DFT results

α-PbO, -1% uniaxial strain along [100]
functional: HSE06
remark: doubtful
harmonic average of the effective mass of holes over crystal directions: 1.940 m₀

Tl3ClBr2 in P-3m1
functional: SCAN+rVV10
remark: doubtful
harmonic average of the effective mass of holes over crystal directions: 0.407 m₀

CdBH5 in C2/c, -1.5% biaxial strain in the (001) plane, other dimensions held
functional: LDA
harmonic average of the effective mass of holes over crystal directions: 0.955 m₀

SrSnO3 in Imma, no. 74, +1.2% uniaxial strain along [010]
functional: PBEsol+D3(BJ)
remark: doubtful
harmonic average of the effective mass of holes over crystal directions: 1.808 m₀

C3H20N4O10 in Fmm2
functional: rVV10
remark: doubtful
harmonic average of the effective mass of holes over crystal directions: 6.422 m₀

ScOBr in C2/m, no. 12
functional: HSE06+D3(BJ)
remark: doubtful
harmonic average of the effective mass of holes over crystal directions: 1.218 m₀

HP1-SiS2, +3.6% shear strain between [010] and [100]
functional: BLYP+D3
harmonic average of the effective mass of holes over crystal directions: 1.599 m₀
E_strain: 1.457 meV per atom
shear stress σs: 0.545 GPa

GeSe2 in Fdd2
functional: PBEsol
harmonic average of the effective mass of holes over crystal directions: 3.236 m₀

Se2S in P21, -3.6% biaxial strain in the (001) plane, other dimensions held
functional: r²SCAN+D3(BJ)
harmonic average of the effective mass of holes over crystal directions: 0.828 m₀
E_strain: 6.911 meV per atom
average in-plane stress (tensile positive): -1.183 GPa

Ca5B3O9F in Cm, no. 8
functional: r2SCAN
remark: doubtful
harmonic average of the effective mass of holes over crystal directions: 3.081 m₀

SnGeO4 in Cmmm
functional: r2SCAN
harmonic average of the effective mass of holes over crystal directions: 1.374 m₀

C2H12N12O4 in C2/c, no. 15, at 3 GPa
functional: LDA
remark: doubtful
harmonic average of the effective mass of holes over crystal directions: 7.869 m₀

MgCN2 in R-3m, no. 166, -2% uniaxial strain along [0001]
functional: TM
harmonic average of the effective mass of holes over crystal directions: 1.146 m₀
E_strain: 5.061 meV per atom
uniaxial tensile stress (negative in compression): -7.318 GPa

SeO3 in Cmcm, no. 63, at 2 GPa
functional: LDA
remark: doubtful: it relaxed to a cell whose proportions differ from the given one's by over 8%
harmonic average of the effective mass of holes over crystal directions: 1.743 m₀

ZrSnSi2O8 in I-4, no. 82, +3% biaxial strain in the (001) plane
functional: mBJ
remark: doubtful
harmonic average of the effective mass of holes over crystal directions: 3.797 m₀

B7N3Sb2As2 in P1, no. 1
functional: PBEsol+D3
harmonic average of the effective mass of holes over crystal directions: 0.420 m₀

CH4As2O in P-421m, no. 113, at 3 GPa
functional: r²SCAN+rVV10
harmonic average of the effective mass of holes over crystal directions: 1.321 m₀

C8H4N2O2 in P21/c, no. 14
functional: rVV10
harmonic average of the effective mass of holes over crystal directions: 2.370 m₀

CsRb2Ag3As2 in R-3m, no. 166, -1.5% biaxial strain in the (0001) plane
functional: LAK
remark: doubtful
harmonic average of the effective mass of holes over crystal directions: 0.765 m₀

CaPbTe2 in P4/mmm, no. 123
functional: vdW-DF-cx
harmonic average of the effective mass of holes over crystal directions: 0.122 m₀
Poisson's ratio (Voigt–Reuss–Hill average): 0.262
aggregate compressional wave velocity VP: 3.659 km s⁻¹
transverse sound velocity vt of the polycrystalline aggregate: 2.079 km s⁻¹
θD from elastic constants: 214.3 K

C9H5N in P-1, no. 2, +3% biaxial strain in the (010) plane, other dimensions held
functional: r²SCAN+rVV10
harmonic average of the effective mass of holes over crystal directions: 3.368 m₀
E_strain: 2.766 meV per atom
average in-plane stress (tensile positive): 1.127 GPa

InScN2 in P-3m1, no. 164
functional: LDA
remark: doubtful
harmonic average of the effective mass of holes over crystal directions: 0.260 m₀

HfTiO4 in P-4m2, on the lattice of HfSnO4
functional: PBEsol
harmonic average of the effective mass of holes over crystal directions: 1.515 m₀

InAl4NAs4 in Imm2, no. 44
functional: r2SCAN
harmonic average of the effective mass of holes over crystal directions: 0.366 m₀